When LaYO2(O2) (Cm) is calculated with GW (G₀W₀@r2SCAN), the calculated E_g is 6.2 eV.
When BaScB12 (Fm-3m) is calculated with r²SCAN, the calculated E_g is 0.0 eV.
We ran r²SCAN on tetragonal GaRh₂Y (P4/mmm) and found that its calculated E_g is 0.0 eV.
When tetragonal CdCsF₄Rb (I4mm) is calculated with HSE, the calculated E_g is 6.0 eV.
We ran r²SCAN on trigonal F₆NaPuRb (P-31c) and found that its calculated E_g is 1.5 eV.
We ran HSE on monoclinic BaBr₈CeNa₂ (P2/m) and found that its calculated E_g is 1.4 eV.
We ran HSE on hexagonal AsPdSc (P6₃mc) and found that its calculated E_g is 0.0 eV.
When rhombohedral Bi₂PtS (R-3m) is calculated with HSE, the calculated E_g is 0.0 eV.